Crystal & Case & Method & Remark & C_Q(¹¹⁵In) [MHz] \\
\hline
amorphous InGaZnO$_4$ (a-InGaZnO$_4$) & In atom (bonded to 5 O; 3.25 Å from the defect) at interstitial H (charge -1; as a hydroxyl; nearest metals Ga at 2.4 Å, In at 2.6 Å, Ga at 2.7 Å, Zn at 2.8 Å and In at 3.3 Å) & HSE06 on r2SCAN geometries & such values missed their lab check, which had only other elements; a learned potential made the glass; it may ionize in a larger cell; metals trap two of the electrons, and in HSE06 such forms are almost never as stable as charge +1 & 149 \\